First-principles data

compound & symmetry & case & functional & remark & surface energy per unit area [J m-2] \\
\hline
Hf$_4$NiGe$_4$ & No. 12 & (001)-oriented surface, non-spin-polarized & r²SCAN & - & 1.68 \\
In$_4$SnS$_4$ & No. 205 & (210)-oriented surface & r²SCAN & - & 0.60 \\
Ba$_8$In$_8$O$_{19}$ & No. 8 & (130)-oriented surface & r²SCAN & may be polar & 1.02 \\
Ca$_4$GeSiO$_8$ & No. 216 & (111)-oriented surface & r²SCAN & - & 1.21 \\